First-principles data

Compound  Symmetry  Theory  Remark  Result
nickel disilicide  Fm-3m, cubic  RPBE on rescaled r2SCAN geometries  not checked against measurements  ballistic conductance per cross-sectional area of the bulk crystal for [100] transport at room temperature 0.569 ×10¹⁵ S/m²
rhodium silicide  P2_13, cubic  RPBE on rescaled r2SCAN geometries  not checked against measurements  ballistic conductance per cross-sectional area of the bulk crystal for [100] transport at room temperature 0.102 ×10¹⁵ S/m²
iridium  Fm-3m, cubic  PBEsol on rescaled r2SCAN geometries  not checked against measurements  ballistic conductance per cross-sectional area of the bulk crystal for [100] transport at room temperature 2.06 ×10¹⁵ S/m²
nickel monoaluminide  Pm-3m, cubic  RPBE on rescaled r2SCAN geometries  not checked against measurements  ballistic conductance per cross-sectional area of the bulk crystal for [10-1] transport at room temperature 0.997 ×10¹⁵ S/m²
tantalum metal  Im-3m, cubic  r²SCAN  not checked against measurements  ballistic conductance per cross-sectional area of the bulk crystal for [100] transport at room temperature 1.76 ×10¹⁵ S/m²
Pt  Fm-3m  PBEsol + non-self-consistent spin-orbit coupling  not checked against measurements  ballistic conductance per cross-sectional area of the bulk crystal for [110] transport at room temperature 1.76 ×10¹⁵ S/m²
zirconium mononitride  Fm-3m, cubic  RPBE on rescaled r2SCAN geometries  not checked against measurements  ballistic conductance per cross-sectional area of the bulk crystal for [1-10] transport at room temperature 1.11 ×10¹⁵ S/m²
titanium mononitride  Fm-3m, cubic  RPBE on rescaled r2SCAN geometries  not checked against measurements  ballistic conductance per cross-sectional area of the bulk crystal for [111] transport at room temperature 1.29 ×10¹⁵ S/m²
molybdenum  Im-3m, cubic  PBEsol + non-self-consistent spin-orbit coupling on rescaled r2SCAN geometries  not checked against measurements  ballistic conductance per cross-sectional area of the bulk crystal for [1-1-1] transport at room temperature 1.28 ×10¹⁵ S/m²
cobalt aluminide  Pm-3m, cubic  r2SCAN on rescaled PBEsol geometries  not checked against measurements  ballistic conductance per cross-sectional area of the bulk crystal for [10-1] transport at room temperature 0.379 ×10¹⁵ S/m²
cobalt  Fm-3m, cubic  PBEsol  not checked against measurements  ballistic conductance per cross-sectional area of the bulk crystal for [10-1] transport at room temperature 1.66 ×10¹⁵ S/m²
iridium monosilicide  Pnma, orthorhombic  PBEsol + non-self-consistent spin-orbit coupling on rescaled r2SCAN geometries  not checked against measurements  ballistic conductance per cross-sectional area of the bulk crystal for [10-1] transport at room temperature 0.262 ×10¹⁵ S/m²
RhAl  Pm-3m  RPBE on rescaled r2SCAN geometries  not checked against measurements  ballistic conductance per cross-sectional area of the bulk crystal for [010] transport at room temperature 0.479 ×10¹⁵ S/m²
rhodium metal  Fm-3m, cubic  PBEsol on rescaled r2SCAN geometries  not checked against measurements  ballistic conductance per cross-sectional area of the bulk crystal for [1-21] transport at room temperature 2.32 ×10¹⁵ S/m²
TaN  P-6m2  PBEsol on rescaled r2SCAN geometries  not checked against measurements  ballistic conductance per cross-sectional area of the bulk crystal for [10-10] transport at room temperature 0.0464 ×10¹⁵ S/m²
dimolybdenum nitride  I4_1/amd, tetragonal  RPBE on rescaled r2SCAN geometries  not checked against measurements  ballistic conductance per cross-sectional area of the bulk crystal for [001] transport at room temperature 0.864 ×10¹⁵ S/m²